Calculated properties

rhombohedral GeSe (No. 166), strained +3.6% in shear between [11̄00] and [112̄0] / rVV10 / frequency of the lowest Γ-point optical mode (negative values denote imaginary frequencies) 49.91 cm-1